Computed values

Within r2SCAN-D4/SMD//B3LYP-D4 with no outer waters, the aqueous conversion of [Y(C6H5O7)(H2O)5] (dodecahedral, singlet, ligand bound by 1 alcohol OH and 2 carboxyl O, protonated at coordinated alcohol O) to [Y(C6H5O7)(H2O)4] (capped trigonal prismatic, singlet, ligand bound by 1 alcohol OH and 2 carboxyl O, protonated at coordinated alcohol O) (balanced by liquid water; ligand, in any protonation state: citrate) (remark: not checked against measurements) is found to have a standard Gibbs energy change at 25 °C of 14.9 kJ mol⁻¹. the aqueous conversion of [La(C2H6O7P2)(H2O)6]⁺ (square antiprismatic, singlet, ligand bound by 2 phosphoryl O, protonated at alcohol O and phosphoryl O ×2) to [La(C2H6O7P2)(H2O)6]⁺ (dodecahedral, singlet, ligand bound by 2 phosphoryl O, protonated at alcohol O and phosphoryl O ×2) (ligand, in any protonation state: 1-hydroxyethane-1,1-diphosphonate) was studied in r2SCAN-D4/SMD//B3LYP-D4 with no outer waters (remark: not checked against measurements), where its standard Gibbs energy change at 25 °C equals -0.7 kJ mol⁻¹.